Calculated properties

We ran DFT (r2SCAN) on marcasite iron ditelluride and found that its energy of formation is -0.07 eV per atom. Measurements on it find a formation enthalpy of -17.3 kcal/mol (ε, 298 K).
We ran DFT (r2SCAN) on Ti15ReSi16 in Cm and found that its energy of formation is -0.74 eV per atom.
We ran r²SCANh on Y7Cu16CoO32 in C2 and found that its energy of formation is -1.76 eV per atom.
When TmYO2(O2) in Cm is calculated with DFT (r2SCAN), the energy of formation is -3.28 eV per atom.